DFT results

GeH2(GeH3)-GeH3 germanium cluster model with its Ge-Ge bond oxidized by H2O2 and HF in aqueous solution, extra explicit H2O: 3, etchant: 1 M and preassociated, oxidation: single-step / LC-ωPBE-D3(BJ)/SMD//B3LYP-D4 (remark: this method missed its lab check; B3LYP-D4 and ωB97M-V disagree, so the saddle may be misplaced; ωB97M-V's barriers for Ge and SiGe are far above those from measured etch rates) / decadic logarithm of the Eyring–Polanyi rate per bond in s⁻¹ at 25 °C with the pre-formed etchant complex at 1 mol dm⁻³ -20.9
oxidative attack of HO2⁻ on the Si–Si bond of the Si(SiH3)(OH)2–SiH3 cluster model of Si in water, 1 extra explicit H2O, 1 M etchant, multistep oxidation / r2SCAN-D4/SMD//B3LYP-D4 (remark: this method missed its lab check; the change with temperature is unreliable; rough, as its top isn't a saddle; with so few waters the barrier may be far off) / decadic logarithm of the Eyring–Polanyi rate per bond in s⁻¹ at 80 °C with etchant at 1 mol dm⁻³ 8.7
the aqueous cleavage of the Si-O bond of SiF3-OGa(OH)2(H2O) (a cluster model of a silicate of Ga) by water (helped by H3PO4), 3 further explicit waters, etchant at 1 mol/L, associative path / ωB97M-V/C-PCM//B3LYP-D4 (remark: this method missed its lab check; the change with temperature is unreliable; the vibrations don't confirm a saddle; the metal has fewer neighbors than in many solids, so may react far more easily than its film; the metal may hold too few waters; forms with a further bridge, which can be much lower, were left out) / decadic logarithm of the Eyring–Polanyi rate per bond in s⁻¹ at 80 °C with etchant at 1 mol dm⁻³ 7.2 / decadic logarithm of the Eyring–Polanyi rate per bond in s⁻¹ at 160 °C with etchant at 1 mol dm⁻³ 7.2
HCl-induced Zr–O bond scission in Zr(OSiH3)2(OH)-OSiH3 (a cluster representing zirconium silicate) in water, 3 extra explicit H2O, [preassociated etchant] = 1 M, via initial coordination of the entering group to the metal / r2SCAN-D4/SMD//B3LYP-D4 (remark: this method missed its lab check; the change with temperature is unreliable; B3LYP-D4 and ωB97M-V disagree, so the saddle may be misplaced; the metal has fewer neighbors than in many solids, so may react far more easily than its film; the metal may hold too few waters; ωB97M-V's barriers on metals are below measured ones; forms with a further bridge, which can be much lower, were left out) / decadic logarithm of the Eyring–Polanyi rate per bond in s⁻¹ at 80 °C with the pre-formed etchant complex at 1 mol dm⁻³ 3.6
aqueous Si-N scission with HF2⁻ as the etching species (Si(OH)3-N(CH3)SiH3 cluster for SiCN), extra explicit waters: 3, etchant: 1 M, mechanism: associative / ωB97M-V/C-PCM//B3LYP-D4 (remark: this method missed its lab check; the change with temperature is unreliable; ωB97M-V's Si-N barriers are far below those from measured etch rates) / decadic logarithm of the Eyring–Polanyi rate per bond in s⁻¹ at 80 °C with etchant at 1 mol dm⁻³ 2.8
NH3-promoted cleavage of the Si-O bond of Si(OH)3-OPO(OH)2 by water in aqueous solution (cluster model of phosphosilicate glass), extra explicit waters: 3, etchant: 1 M, mechanism: associative / LC-ωPBE-D3(BJ)/SMD//B3LYP-D4 (remark: this method missed its lab check; the change with temperature is unreliable) / decadic logarithm of the Eyring–Polanyi rate per bond in s⁻¹ at 80 °C with etchant at 1 mol dm⁻³ 5.5
HF-mediated Zr–O bond scission in the ZrO2 model cluster Zr(OH)3-OZr(OH)3 in water, 1 more explicit water molecule(s), etchant 1 M, mechanism in which the metal first takes up the new group / PBE0-D3(BJ)/SMD//B3LYP-D4 (remark: this method missed its lab check; the change with temperature is unreliable; rough, as its top isn't a saddle; the metal has fewer neighbors than in many solids, so may react far more easily than its film; the metal may hold too few waters; ωB97M-V's barriers on metals are below measured ones; forms with a further bridge, which can be much lower, were left out) / decadic logarithm of the Eyring–Polanyi rate per bond in s⁻¹ at 80 °C with etchant at 1 mol dm⁻³ 5.6
aqueous cleavage of the Si-Si bond of Si(OH)3-SiH2PH2 (a cluster model of phosphorus-doped silicon) by HF, extra explicit waters: 3, etchant: 1 M, mechanism: associative / PBE0-D3(BJ)/SMD//B3LYP-D4 (remark: this method missed its lab check; the change with temperature is unreliable) / decadic logarithm of the Eyring–Polanyi rate per bond in s⁻¹ at 80 °C with etchant at 1 mol dm⁻³ 0.5